When Ag2InAlS2Se2 [C2] is calculated with HSE06, the calculated density is 4.870 g cm⁻³, the avg. NN distance r_NN is 2.407 angstrom, the lattice parameter a is 8.405 angstrom, the unit-cell edge length b is 11.14 angstrom, the length of lattice vector c is 5.889 angstrom and the β (conventional cell) is 134.2 degrees.